DFT (r2SCAN) run on Al5P2Sb3 [R3m] finished: heat of formation = -0.37 eV atom⁻¹
SevenNet-l3i5 (machine-learned potential) run on hexagonal YCo3Cu2 intermetallic [P6/mmm], neutral boron interstitial, 36-atom cell, from the pure elements finished: formation energy E_f = 0.29 eV
hybrid DFT (HSE06) run on tetragonal tantalum niobium germanide (TaNb2Ge2) [P4/mbm], (100) face, 3.4 Å film finished: density of states N(E) averaged over approximately EF ± 0.2 eV = 0.682 states/eV per atom
DFT (r2SCAN) run on Co3Ge2 [R-3m], (10-11) surface, 4.2 Å film finished: density of states N(E) averaged over approximately EF ± 0.2 eV = 0.717 states/eV per atom, spin polarization near the Fermi level = -43.11 %, max. atomic spin moment ms = 1.977 μ_B
DFT-PBEsol run on monoclinic Y6As5S [C2/m], neutral interstitial sulfur, 36-atom cell, from the pure elements finished: formation energy E_f = 1.75 eV
EAM (force field) run on trigonal Co2Ag3Cu intermetallic [P3m1] finished: lowest optical phonon frequency at Γ (imaginary shown as negative) = 44.12 cm⁻¹
DFT (r2SCAN) run on orthorhombic vanadium niobium oxide (VNbO4) [Pbcn], (010) face, 5.7 Å film finished: max. atomic spin moment ms = 1.482 μ_B, density of states N(E) averaged over approximately EF ± 0.2 eV = 0.106 states/eV per atom, spin polarization near the Fermi level = 100 %
hybrid DFT (HSE06) run on tetragonal beryllium zinc telluride (BeZn3Te4) [I-42m] finished: calculated lowest direct band-gap energy E_dir = 2.672 eV